DFT results

compound & space group & system & theory & remark & M$_{tot}$ per cell [μ_B] & largest local spin magnetic moment μ$_{spin}$ [μ_B] \\
\hline
M-YTaO$_{4}$ & #15 & substitutional Cu on the Ta site (CuTa), x_Cu = 12.5% & PBEsol & - & 2 & 0.555 \\
monoclinic AlNbO4 & C2/m & P substituting for O (site 1 of 4), 1 in 32 & PBEsol & - & 1 & 0.388 \\
Sr4FeSbO8 & Cmmm & neutral Sr vacancy (site 2 of 2), 28-atom cell & PBEsol & not the ground state; doubtful: the moment doesn't fit the electron count, so bands are partly filled on this k-mesh & 7.778 & 2.932 \\
Ba$_{3}$In$_{2}$O$_{5}$Se & #123 & substitutional Bi on the Se site (BiSe), 1/4 substitution & PBEsol & doubtful & 0.259 & 0.139 \\